DFT results

Cs4MgSb2 [R-3m]; r2SCAN+rVV10; total magnetic moment per atom: 0.00 μB/atom
LuBi [No. 187], temperature: 600, bands: hse06, doping: 20; Boltzmann transport in two models of scattering (r2SCAN's bands fitted to HSE06's, without spin-orbit coupling); dual-sign Seebeck coefficient at 600 K: 36 μV K⁻¹
Ba6PtTi2O11 [Immm]; r2SCAN+rVV10 with independent particles and HSE06's gap, where absorption reaches 1 per μm (remark: by direct transitions alone, 0.68 eV above the indirect gap); photon energy at which the absorption coefficient reaches 1 μm⁻¹: 3.62 eV
Cs₅AlO₄ [No. 15]; DFT-r2SCAN; V/N: 26.9 Å3/atom
Ca₂ReC₂ [No. 62]; DFT-r2SCAN; bulk resistivity at room temperature: 50.0 μΩ-cm
Mo2O5F2 [Cm]; r2SCAN+rVV10; mass per unit volume: 4.26 g/cm3; energy relative to competing phases: 58 meV atom⁻¹; cohesion energy: 5.35 eV/atom
Mn₃VS₄ [No. 221], temperature: 300, grain: 20; r2SCAN+rVV10 (remark: without scattering by spins); lattice contribution to the thermal conductivity at room temperature, maximized over direction (Boltzmann equation, r2SCAN functional): 9.35 W/(m K); direction-averaged phonon thermal conductivity of the isotopically pure crystal at room temperature from the Boltzmann transport equation with r2SCAN: 9.36 W/(m K); lattice thermal conductivity along the a axis at room temperature from the Boltzmann transport equation with r2SCAN: 9.35 W/(m K); BTE-calculated b-direction phonon thermal conductivity κph at room temperature in r2SCAN: 9.35 W/(m K); c-axis phonon thermal conductivity κph at room temperature (Boltzmann transport equation, r²SCAN meta-GGA): 9.35 W/(m K)
LiSi₂As₃ [No. 36]; DFT (LDA); mass per unit volume: 3.82 g/cm3
CaGdTiMoO6 [P21]; r2SCAN+U; V/N: 12.0 Å3/atom
Ta₈O [No. 139]; DFT-r2SCAN; bulk modulus B: 226 GPa
Pb2ZrO6 [Pnnm]; DFT-HSE06; V/N: 13.5 Å3/atom
orthorhombic Y₂W₃O₁₂, (100) face; DFT-r2SCAN; surface formation energy: 0.40 J m-2
PbSn₂PoTe₂ [No. 139], start: HSE06, carriers: electrons; G0W0@HSE06, with spin-orbit coupling where it matters, at 300 K; n-type DOS effective mass md* at the G₀W₀ level: 1.32 m_0
Pd₂Ag₁₁Zn₇ [No. 123]; DFT-PBEsol; formation energy per atom: -0.15 eV/atom
KBeHCl₂ [No. 62]; DFT-r2SCAN; V/N: 23.2 Å3/atom
W₃BS₈ [No. 26], temperature: 300; Boltzmann equation in r2SCAN+rVV10; mean relative phonon linewidth at room temperature (BTE, r2SCAN): 1.00 %; fraction of the phonon thermal conductivity carried by interband tunneling at room temperature (r2SCAN BTE): 9.00 %
AuIn₃Te₅ [No. 146], element: Au; r2SCAN+rVV10, harmonic; lowest zone-center optical phonon frequency from r2SCAN (imaginary modes shown as negative): 23 cm^-1; highest Γ-point phonon frequency without LO-TO splitting (r2SCAN): 187 cm^-1; ω_min at cell-doubling q-points (r2SCAN, negative if imaginary): 16 cm^-1; largest imaginary phonon frequency (r2SCAN, given as negative, 0 if none): 0 cm^-1; ω_max (r2SCAN): 189 cm^-1; mean phonon wavenumber at the r²SCAN level: 100 cm^-1
Nb₃VO₈ [No. 115], wavelength: 633, thickness: 10; DFT-r2SCAN; lowest plasma energy ħω_p over all polarisations: 0.23 eV; principal plasma energy ratio ħω_p,mid/ħω_p,max: 1; optical transmission window width above the lowest-energy plasmon: 0.00 eV; spectral reflectance at 633 nm: 37 %; localized surface plasmon resonance quality factor −ε1/ε2 at 633 nm: 0.00; lightness in CIE L*a*b* colour space: 47
LiBe2BS4 [I-4]; DFT-r2SCAN; formation energy per atom: -0.99 eV/atom
ScNi [No. 221], (111) face, NM calculation; DFT-r2SCAN; surface formation energy: 1.66 J m-2
NdN [No. 186]; a switching path (energies and Berry phases in r2SCAN); intrinsic coercive electric field Ec: 1.5 MV/cm
CaSc₃Ge₄Te₄ [No. 99]; r2SCAN+rVV10; bulk modulus B: 58 GPa
CuAl2Si2As5 [P1]; DFT-r2SCAN; V/N: 21.4 Å3/atom
Gd₃PS₃ [No. 221]; DFT-HSE06; calculated minimum direct band gap: 1.08 eV